Simulation summary

When Al4Pu4O11 (space group Pm) is calculated with r2SCAN+U, the sizes of spin moments (with spin-orbit coupling, Pu) is 4.38 μB.

When BiNiIn2S6 (space group P2_1/m) is calculated with r2SCAN+rVV10, the sizes of spin moments (with spin-orbit coupling, Ni) is 0.55 μB.